Simulation summary

α-niobium dioxide; r2SCAN shifted to the HSE06 gap; refractive index at 589 nm (across c): 2.64; refractive index at 589 nm (along c): 3.30
Cs2CuP (space group Cmcm); r2SCAN+rVV10 shifted to the HSE06 gap; refractive index at 589 nm (along a): 2.62; refractive index at 589 nm (along b): 3.14; refractive index at 589 nm (along c): 3.46
C11H13F3O7 (space group P21); r2SCAN+rVV10 shifted to the HSE06 gap; refractive index at 589 nm (at 8° from c): 1.49; refractive index at 589 nm (along b): 1.52; refractive index at 589 nm (nearly perpendicular to the bc plane): 1.57
CrVO5 (space group Pnma); r2SCAN+U shifted to the HSE06 gap; refractive index at 589 nm (along a): 2.58; refractive index at 589 nm (along b): 2.76; refractive index at 589 nm (along c): 2.63